| Crystal | Case | Functional | Remark | U_eff (q = 0) [eV] |
|---|---|---|---|---|
| H_i near the SiO$_2$/Si-strained Si$_{0.5}$Ge$_{0.5}$(001) interface | 8.6 Å into the Si0.5Ge0.5 from interface 1, bonded to 1 Ge + 1 Si at charge +1, bonded to 1 Si at charge -1 | DFT-HSE06 | one site in one model; includes a wider rearrangement of the stack; this method missed its lab check | -0.61 |